First-principles data

Task: estimate the PBEsol on r²SCAN+rVV10 geometries result for a shorted capacitor of polar (Pca21) Hf0.5Zr0.5O2 (001) between Mo(110) electrodes (8 cation planes thick, ordered alloy, at +1% biaxial strain, bcc Mo strained to fit the film, abrupt single-domain model, polarization counted from cubic fluorite) (remark: the same calculation in r2SCAN+rVV10 missed its lab check; includes any change in the interface's bonding).
Answer: change in the interfacial barrier E_C − E_F on ferroelectric switching (P away from minus toward the electrode) 0.34 eV

Q: What does TASK on r²SCAN+rVV10 geometries give for a short-circuited Ir(001)/PbTiO3(001)/Ir(001) capacitor with a tetragonal P4mm film (17 cation planes thick, ending in PbO, fcc Ir strained to fit the film, abrupt single-domain model) (remark: the same calculation in r2SCAN+rVV10 missed its lab check; includes any change in the interface's bonding)?
A: The change in the interfacial barrier E_C − E_F on ferroelectric switching (P away from minus toward the electrode) is -0.16 eV.

Q: What does r²SCAN+rVV10 give for a P4mm PbZr0.5Ti0.5O3(001) ferroelectric capacitor with SrO-terminated SrNbO3(001) top and bottom electrodes in short circuit (17 cation planes thick, ending in (Zr,Ti)O2, ordered alloy, cubic perovskite SrNbO3 strained to fit the film, abrupt single-domain model) (remark: this method missed its lab check; sensitive to the k-mesh; carriers spilled into the film in r2SCAN+rVV10, so barriers and fields reflect a pinned band edge, not the interface; includes any change in the interface's bonding)?
A: The change in the interfacial barrier E_C − E_F on ferroelectric switching (P away from minus toward the electrode) is 0.87 eV, the electron barrier change ΔΦ_n upon switching, scaled to the thick-film limit (polarization away from the electrode minus toward it) is 0.97 eV and the eff. screening length is 0.051 Å.

Q: What does RPBE on r²SCAN+rVV10 geometries give for a shorted capacitor of tetragonal (P4mm) PbTiO3 (001) between SrO-ended SrRuO3(001) electrodes (17 cation planes thick, ending in TiO2, cubic perovskite SrRuO3 strained to fit the film, abrupt single-domain model) (remark: the same calculation in r2SCAN+rVV10 missed its lab check; sensitive to spin; carriers spilled into the film in r2SCAN+rVV10, so barriers and fields reflect a pinned band edge, not the interface; includes any change in the interface's bonding)?
A: The change in the interfacial barrier E_C − E_F on ferroelectric switching (P away from minus toward the electrode) is 1.31 eV.

Task: estimate the PBEsol with a finer k-mesh on r²SCAN+rVV10 geometries result for a ZrO2(001) thin-film capacitor (polar Pca21 phase, VO2-terminated SrVO3(001) electrodes, short-circuited) (8 cation planes thick, cubic perovskite SrVO3 strained to fit the film, abrupt single-domain model, polarization counted from cubic fluorite) (remark: the same calculation in r2SCAN+rVV10 missed its lab check; the electrode is strained by up to 6.3%; an electrode reconstructed; sensitive to spin; includes any change in the interface's bonding).
Answer: change in the interfacial barrier E_C − E_F on ferroelectric switching (P away from minus toward the electrode) -1.08 eV

Task: estimate the RPBE on r²SCAN+rVV10 geometries result for a shorted capacitor of wurtzite Al0.67Sc0.33N (0001) between Al(111) electrodes (8 cation planes thick, ordered alloy with zigzag chains of the rarer cation, fcc Al strained to fit the film, abrupt single-domain model, with 1 N added for each outermost cation at its top interface, at the bottom electrode) (remark: the same calculation in r2SCAN+rVV10 missed its lab check; an electrode reconstructed; a band edge is near the Fermi level in r2SCAN+rVV10, so carriers may spill into the film; includes any change in the interface's bonding).
Answer: change in the interfacial barrier E_C − E_F on ferroelectric switching (P away from minus toward the electrode) -0.27 eV

Q: What does LDA on r²SCAN+rVV10 geometries give for a P4mm BaTiO3(001) ferroelectric capacitor with VO2-terminated SrVO3(001) top and bottom electrodes in short circuit (17 cation layers, BaO-terminated, cubic perovskite SrVO3 strained to match the film, abrupt interfaces, single domain) (remark: the same calculation in r2SCAN+rVV10 missed its lab check; carriers spilled into the film in r2SCAN+rVV10, so barriers and fields reflect a pinned band edge, not the interface; includes any change in the interface's bonding)?
A: The change in the interfacial barrier E_C − E_F on ferroelectric switching (P away from minus toward the electrode) is 0.54 eV.

Task: estimate the TASK on r²SCAN+rVV10 geometries result for the Ru/o-Hf0.5Zr0.5O2/Ru stack in short circuit ((111)-oriented Pca2_1 film, (0001)-oriented metal) (6 cation planes thick, ordered alloy, hcp Ru strained to fit the film, abrupt single-domain model, polarization counted from cubic fluorite, with 1/2 F added for each outermost cation at its top interface, at the bottom electrode) (remark: the same calculation in r2SCAN+rVV10 missed its lab check; includes any change in the interface's bonding).
Answer: change in the interfacial barrier E_C − E_F on ferroelectric switching (P away from minus toward the electrode) -0.17 eV

Task: estimate the spin-polarized r²SCAN+rVV10 on geometries relaxed without spin result for a P4mm BaTiO3(001) ferroelectric capacitor with SrO-terminated SrRuO3(001) top and bottom electrodes in short circuit (17 cation planes thick, ending in TiO2, cubic perovskite SrRuO3 strained to fit the film, abrupt single-domain model, with Hf in place of all the outermost cations at its top interface, at the bottom electrode) (remark: the same calculation in r2SCAN+rVV10 missed its lab check; includes any change in the interface's bonding).
Answer: change in the interfacial barrier E_C − E_F on ferroelectric switching (P away from minus toward the electrode) 0.82 eV

Q: What does PBEsol with a finer k-mesh on r²SCAN+rVV10 geometries give for a shorted capacitor of wurtzite Al0.75Sc0.25N (0001) between B-ended ZrB2(0001) electrodes (8 cation planes thick, ordered alloy with zigzag chains of the rarer cation, AlB2-type ZrB2 strained to fit the film, abrupt single-domain model) (remark: the same calculation in r2SCAN+rVV10 missed its lab check; includes any change in the interface's bonding)?
A: The change in the interfacial barrier E_C − E_F on ferroelectric switching (P away from minus toward the electrode) is -1.10 eV.

Q: What does PBEsol on r²SCAN+rVV10 geometries give for a RuAl(110)/FE-HfO2(001) (Pca2_1)/RuAl(110) junction at zero bias (short circuit) (monodomain ferroelectric 8 cation layers thick, CsCl-phase RuAl strained to be commensurate with it, sharp interfaces, zero of polarization at cubic fluorite) (remark: the same calculation in r2SCAN+rVV10 missed its lab check; includes any change in the interface's bonding)?
A: The change in the interfacial barrier E_C − E_F on ferroelectric switching (P away from minus toward the electrode) is -0.42 eV.

Q: What does spin-polarized r²SCAN+rVV10 on geometries relaxed without spin give for a shorted capacitor of tetragonal (P4mm) KNbO3 (001) between Ni-ended NiAl(001) electrodes (17 cation planes thick, ending in KO, CsCl-type NiAl strained to fit the film, abrupt single-domain model) (remark: the same calculation in r2SCAN+rVV10 missed its lab check; a band edge is near the Fermi level in r2SCAN+rVV10, so carriers may spill into the film; includes any change in the interface's bonding)?
A: The change in the interfacial barrier E_C − E_F on ferroelectric switching (P away from minus toward the electrode) is 0.87 eV.

Task: estimate the PBEsol with a finer k-mesh on r²SCAN+rVV10 geometries result for the W/o-Hf0.5Zr0.5O2/W stack in short circuit ((001)-oriented Pca2_1 film, (110)-oriented metal) (8 cation planes thick, ordered alloy, bcc W strained to fit the film, abrupt single-domain model, polarization counted from cubic fluorite, with 1/2 F added for each outermost cation at its top interface, at the bottom electrode) (remark: the same calculation in r2SCAN+rVV10 missed its lab check; includes any change in the interface's bonding).
Answer: change in the interfacial barrier E_C − E_F on ferroelectric switching (P away from minus toward the electrode) -0.16 eV

Task: estimate the TASK on r²SCAN+rVV10 geometries result for the CoSi2(001)/Pca2_1-Hf0.5Zr0.5O2(001)/CoSi2(001) junction in short circuit with Si termination of both electrodes (thickness 10 cation planes, ordered alloy, CoSi2 (fluorite structure) strained to the film, abrupt single-domain model, P relative to cubic fluorite) (remark: the same calculation in r2SCAN+rVV10 missed its lab check; the electrode is strained by up to 5.1%; includes any change in the interface's bonding).
Answer: change in the interfacial barrier E_C − E_F on ferroelectric switching (P away from minus toward the electrode) 0.01 eV

Task: estimate the r²SCAN+rVV10 result for the Ti/o-HfO2/Ti stack in short circuit ((001)-oriented Pca2_1 film, (0001)-oriented metal) (8 cation layers thick, hcp Ti strained to match the film, abrupt interfaces, single domain, polarization relative to cubic fluorite) (remark: this method missed its lab check; includes any change in the interface's bonding).
Answer: change in the interfacial barrier E_C − E_F on ferroelectric switching (P away from minus toward the electrode) 0.35 eV, electron barrier change ΔΦ_n upon switching, scaled to the thick-film limit (polarization away from the electrode minus toward it) 0.37 eV and eff. screening length 0.030 Å

Q: What does PBEsol with a finer k-mesh on r²SCAN+rVV10 geometries give for a short-circuited Pt(001)/PbTiO3(001)/Pt(001) capacitor with a tetragonal P4mm film (17-cation-layer film, TiO2 termination, biaxial epitaxial strain of -3%, fcc-Pt strained to the film lattice, abrupt monodomain model) (remark: the same calculation in r2SCAN+rVV10 missed its lab check; includes any change in the interface's bonding)?
A: The change in the interfacial barrier E_C − E_F on ferroelectric switching (P away from minus toward the electrode) is -0.18 eV.